nickel disilicide (NiSi₂) [Fm-3m], W_Si, chemical potentials bounded by the elemental phases or spontaneous vacancy formation, competing compounds not considered / PBEsol on r²SCAN geometries (remark: not checked against measurements) / solution energy of W under Ni-rich conditions, relative to bulk W: 1.14 eV / solution energy of W under Si-rich conditions, relative to bulk W: 1.82 eV